Task: estimate the r2SCAN + T-matrix and Boltzmann transport result for an yttrium substitutional on silicon (Y_Si) in 4H-SiC (4H polytype, quasi-cubic (k) Si site, neutral, 1 unpaired electron, 1×10²⁰ cm⁻³, 300 K, RTA) (remark: this method missed its lab check; leaves out scattering by the defect's spin or reorientation; rough, as its electronic state depends on the k-points).
Answer: phonon frequency (below which 50% of the heat is carried) 3.9 THz and phonon mean free path (below which 50% of the heat is carried) 180 nm